Simulation summary

formula, method, remark, transition-state Ru–O bond length for the bond being broken [Å], "ν‡ (magnitude of the imaginary frequency, fixed slab) [cm-1]", net Bader charge on the adsorbate in the activated complex [e], ZPE(TS) − ZPE(reactant state) [eV]
elementary step RuO3* + * → RuO2* + O* on Ru(10-15), rev-vdW-DF2, "the barrier may be too low, as DFT didn't follow the whole path", 2.48, 159, -1.60, -0.02